First-principles data

r²SCAN run on BaSrZr2O6 (space group P4/mmm), +1.6% uniaxial strain along [001] finished: a-axis lattice constant = 5.892 Å, c-axis lattice parameter = 4.244 Å, ρ = 5.674 g cm⁻³, nearest-neighbor distance averaged over all atoms = 2.264 Å, shortest Zr–neighbor distance in the first coordination shell = 2.083 Å, maximum first-shell Zr–neighbour separation r_max = 2.122 Å
GGA-PBEsol run on Y4N3F3 (space group C2, no. 5) finished: theoretical VBM–CBM gap = 1.6 eV